## Ge₃La₂S₆ [R3m]
r²SCAN+rVV10 results
energy of formation: -1.09 eV/atom

## BeMg₃S₂Te₂ [R3m]
HSEsol results
calculated band gap: 2.29 eV